First-principles data

triclinic C4H4TlI3N2 (P-1), under uniaxial strain of +0.75% in the [010] direction / GW (G0W0 from r2SCAN) / theoretical VBM–CBM gap: 3.97 eV
cubic Al1 Co1 Rh1 (F-43m) / r2SCAN / D(E) averaged from about 0.2 eV below to about 0.2 eV above E_F: 0.635 states/eV per atom / average electron speed at the Fermi level: 3.589 10⁵ m/s / spin polarisation near the Fermi level: -43.16 % / largest atomic spin magnetic moment: 2.113 Bohr magnetons
tetragonal Hf1 Mg1 N2 (I4_1/amd) / r2SCAN / ΔH_f: -1.77 eV atom⁻¹
monoclinic Ca2 O8 Sn1 Ti2 (C2/m), under uniaxial strain of +1.5% in the [001] direction / HSE06 / theoretical lowest direct bandgap: 4.838 eV / hole eff. mass (directional harmonic avg.): 2.472 mₑ / strain energy: 1.833 meV per atom / uniaxial normal stress (compression negative): 3.065 GPa